DFT results

Task: estimate the HSE result for a Br dopant on an O site (BrO) in magnesium aluminate spinel (Fd3̄m) (each chemical potential set to the energy per atom of the pure element) (remark: not checked against measurements).
Answer: defect formation enthalpy with the Fermi energy at midgap 5.68 eV, preferred defect charge q with the electron chemical potential at mid-gap 1 e, formation energy E_f of the defect with charge +2 for a Fermi level at the top of the valence band 2.00 eV and formation energy E_f of the defect with charge +1 for a Fermi level at the top of the valence band 2.09 eV

Q: What does PBEsol on r2SCAN geometries give for interstitial Nb in HfN (Fm-3m) (remark: not checked against measurements)?
A: The heat of solution of Nb from bulk niobium is 11.31 eV.

Task: estimate the r2SCAN+rVV10 result for a freestanding HfO₂ membrane with (001) faces and 6 cation layers, derived from the antipolar orthorhombic Pbca polymorph (hkl with respect to a = 10.0 Å, b = 5.2 Å, c = 5.0 Å, bare surfaces, 1 Al on Hf sites and 1 interstitial H per 52 Å² supercell, dopants in cation layer 2 from the surface) (remark: not checked against measurements; includes a lasting rearrangement of the host; includes a move of the H to the surface).
Answer: mean effective co-ordination number of aluminum 5.8, mean aluminum bond length ⟨d⟩ 1.896 Å, mean net atomic charge of Al from Bader analysis 2.52 e, nearest Al–H separation 2.52 Å and average change in host bond vectors far from the dopant sites 0.01 Å

Task: estimate the HSE06 on r2SCAN geometries result for an O atom (bonded to 1 In, 1 Ga and 2 Zn; 2.91 Å from the defect) at interstitial H (charge -1; as a hydroxyl; nearest metals Ga at 2.4 Å, Ga at 2.5 Å, In at 2.6 Å, In at 2.7 Å and Zn at 3.2 Å) in In-Ga-Zn oxide (amorphous, 3:1:2 metal atomic ratio) (remark: such values missed their lab check; a learned potential made the glass; it may ionize in a larger cell; metals trap two of the electrons, and in HSE06 such forms are almost never as stable as charge +1; the sign means little, as η is near 1).
Answer: C_Q(¹⁷O) 3.51 MHz